GaCa3N in Pm-3m, O replacing N, substituted fraction x = 1/7 by EV93 (remark: doubtful: the average over energy may be far from the value at the Fermi level itself, and can even change the other way) -> DOS within ~0.4 eV of E_F 0.650 states/eV per atom
Ga2Ni4ZrLa in P-6m2 by HSEsol -> DOS within ~0.4 eV of E_F 0.513 states/eV per atom
ordered Ta0.5Nb0.5C in P-6m2, neutral Nb self-interstitial, supercell of 32 atoms by HSE06 -> DOS within ~0.4 eV of E_F 0.328 states/eV per atom
Zn2IrMgO6 in R3, neutral interstitial Li, supercell of 40 atoms by LDA -> DOS within ~0.4 eV of E_F 0.532 states/eV per atom
Pd2B in Pnnm by MS0 -> DOS within ~0.4 eV of E_F 0.255 states/eV per atom
SnCuPdSc in F-43m, neutral interstitial H, supercell of 32 atoms by vdW-DF2 -> DOS within ~0.4 eV of E_F 0.345 states/eV per atom
NbW3S5Te3 in P3m1 by SCAN -> DOS within ~0.4 eV of E_F 0.275 states/eV per atom
CsCl-type InRh in Pm-3m, Ru replacing In, substituted fraction x = 1/16 by r²SCAN-L (remark: doubtful: the run may have ended in a false, metastable or unconverged electronic or spin state) -> DOS within ~0.4 eV of E_F 0.635 states/eV per atom, total magnetization of the cell 0.001 μB, maximum site-projected spin moment 0.001 μB
A15 PtNb3 in Pm-3n by HSEsol -> DOS within ~0.4 eV of E_F 0.857 states/eV per atom
IrPdNi2Si2 in P4mm, neutral Ni-on-Pd antisite, 24-atom cell by mTASK -> DOS within ~0.4 eV of E_F 0.340 states/eV per atom
MoTaC2 in P2 by PBEsol -> DOS within ~0.4 eV of E_F 0.582 states/eV per atom, modulus of rigidity (Hill average) 185.9 GPa, VRH Young's modulus 471.3 GPa, Hill-averaged Poisson ratio 0.268, aggregate compressional wave velocity V_P 7.092 km s⁻¹, S-wave velocity of the polycrystalline material 3.994 km s⁻¹
CaPt4Si2 in P42/mnm by r²SCAN+rVV10 -> DOS within ~0.4 eV of E_F 0.401 states/eV per atom
Ni2PdCoSi4 in Pm, Pt replacing Ni (6-fold site), 12.5% Pt substitution by r2SCAN -> DOS within ~0.4 eV of E_F 0.263 states/eV per atom
Ni3C in P6322 by LDA -> DOS within ~0.4 eV of E_F 0.688 states/eV per atom
TiTa2Ba3O9 in P-3m1 by TASK -> DOS within ~0.4 eV of E_F 0.252 states/eV per atom
BaMg2CuIn in Fmm2 by SOGGA (remark: doubtful: the cell's symmetry or starting geometry may have kept it from a lower structure) -> DOS within ~0.4 eV of E_F 0.739 states/eV per atom
NiIr3Sc4 in I4/mmm, Co replacing Ir (site 1 of 2), substituted fraction x = 1/12 by r²SCAN+rVV10 -> DOS within ~0.4 eV of E_F 0.422 states/eV per atom
Ga2AuPtLa in Cmme by SG4 -> DOS within ~0.4 eV of E_F 0.589 states/eV per atom
Si3C in P-3m1, neutral C-on-Si antisite defect (next to 3 C), supercell of 32 atoms by PBEsol -> DOS within ~0.4 eV of E_F 0.217 states/eV per atom
Al2PdPtCa in P4/nmm, neutral Ca vacancy, supercell of 40 atoms by HSE06 -> DOS within ~0.4 eV of E_F 0.383 states/eV per atom
Cu3Au-type InNi3, vanadium replacing In, substituted fraction x = 1/8 by r²SCAN+rVV10 -> DOS within ~0.4 eV of E_F 0.708 states/eV per atom, spin polarization near E_F -45.09 %, total magnetization of the cell 5.416 μB, maximum site-projected spin moment 0.509 μB
FeMnBr4 in R-3m, Cl replacing Br (next to 3 Mn), substituted fraction x = 1/16 by rVV10 (remark: doubtful) -> DOS within ~0.4 eV of E_F 0.443 states/eV per atom
CuBa2Si3 in Fmmm by MS1 -> DOS within ~0.4 eV of E_F 0.294 states/eV per atom
Ba7Al10 in R-3m by BEEF-vdW -> DOS within ~0.4 eV of E_F 0.492 states/eV per atom